{"formula": "tetragonal SnO₂(110)/tetragonal Ga₂AsP(100) [zincblende (110)] interface", "xc": "r2SCAN+rVV10 with HSE06 band edges", "VBM of the film relative to the substrate [eV]": -2.74, "CBM of the film relative to the substrate [eV]": -1.65}
{"formula": "cubic NaF(100)/wolframite InNbO₄(010) interface", "xc": "r2SCAN+rVV10 with HSE06 band edges", "VBM of the film relative to the substrate [eV]": -2.12, "CBM of the film relative to the substrate [eV]": 1.84}
{"formula": "rock-salt KF(100)/cubic AlAs(110) interface, fit 2", "xc": "r2SCAN+rVV10 with HSE06 band edges", "VBM of the film relative to the substrate [eV]": -3.19, "CBM of the film relative to the substrate [eV]": 3.23}
{"formula": "rock-salt LiI(110)/tetragonal CdGeAs₂(101) interface", "xc": "r2SCAN+rVV10 with HSE06 band edges", "VBM of the film relative to the substrate [eV]": -1.43, "CBM of the film relative to the substrate [eV]": 3.08}
{"formula": "cubic BaF₂(111)/β-ZrMo₂O₈(20-1) interface", "xc": "r2SCAN+rVV10 with HSE06 band edges", "VBM of the film relative to the substrate [eV]": -1.69, "CBM of the film relative to the substrate [eV]": 2.82}
{"formula": "zinc-blende AlSb(111)A/rhombohedral Sb₂Te₃(0001) interface, fit 2", "xc": "r2SCAN+rVV10 with HSE06 band edges", "VBM of the film relative to the substrate [eV]": 0.477, "CBM of the film relative to the substrate [eV]": 1.82}
{"formula": "tetragonal NdOBr(001)/orthorhombic Zn₂SnO₄(010) [spinel (110)] interface", "xc": "r2SCAN+rVV10 with HSE06 band edges", "remark": "4f levels left out", "VBM of the film relative to the substrate [eV]": -1.56, "CBM of the film relative to the substrate [eV]": 1.12}
{"formula": "cubic LiBr(100)/tetragonal SnO(001) interface", "xc": "r2SCAN+rVV10 with HSE06 band edges", "VBM of the film relative to the substrate [eV]": -2.75, "CBM of the film relative to the substrate [eV]": 3.14}
{"formula": "cubic GaAs(100)/cubic AgBr(100) interface", "xc": "r2SCAN+rVV10 with HSE06 band edges", "VBM of the film relative to the substrate [eV]": 1.64, "CBM of the film relative to the substrate [eV]": 1.00}
{"formula": "cubic KBr(100)/hexagonal MoTe₂(0001) interface", "xc": "r2SCAN+rVV10 with HSE06 band edges", "VBM of the film relative to the substrate [eV]": -1.63, "CBM of the film relative to the substrate [eV]": 2.67}
{"formula": "P63/mmc MoS2(0001) on P-3m1 HfS2(0001)", "xc": "r2SCAN+rVV10 with HSE06 band edges", "VBM of the film relative to the substrate [eV]": 1.12, "CBM of the film relative to the substrate [eV]": 0.716}
{"formula": "rock-salt LiF(100)/tetragonal Ba₂CaWO₆(110) interface", "xc": "r2SCAN+rVV10 with HSE06 band edges", "VBM of the film relative to the substrate [eV]": -3.40, "CBM of the film relative to the substrate [eV]": 4.21}
{"formula": "P-3m1 Nd2O3(0001) on Pbam Ca2SnO4(010)", "xc": "r2SCAN+rVV10 with HSE06 band edges", "remark": "4f levels left out", "VBM of the film relative to the substrate [eV]": 0.315, "CBM of the film relative to the substrate [eV]": 1.11}
{"formula": "Fm-3m BaTe(100) on Pnma GeSe(001)", "xc": "r2SCAN+rVV10 with HSE06 band edges", "VBM of the film relative to the substrate [eV]": -0.214, "CBM of the film relative to the substrate [eV]": 0.498}
{"formula": "fluorite CaF₂(110)/hexagonal CuAlO₂(10-10) interface", "xc": "r2SCAN+rVV10 with HSE06 band edges", "VBM of the film relative to the substrate [eV]": -5.38, "CBM of the film relative to the substrate [eV]": 0.604}
{"formula": "rhombohedral La₄Ti₃O₁₂(0001)/hexagonal MoTe₂(0001) interface", "xc": "r2SCAN+rVV10 with HSE06 band edges", "VBM of the film relative to the substrate [eV]": -1.03, "CBM of the film relative to the substrate [eV]": 2.25}